First-principles data

With r2SCAN meta-GGA, we obtain for Ti at the coincidence interface of Rh(111) with Ti(0001) (most stable site, one solute atom per 1.00 nm², matched at 16:13 surface cells, rotated by 13.9°, Ti strained by 1.6% and 1.6%) (remark: an idealized interface, with no sites tried inside the Ti) a smallest Ti-Rh spacing around the Ti solute of 2.65 Å, a Bader charge of the Ti solute of 1.54 e, a m_Hirshfeld of the Ti solute of 0.00 Bohr magnetons and a Voronoi volume of the Ti solute of 13.9 Å^3.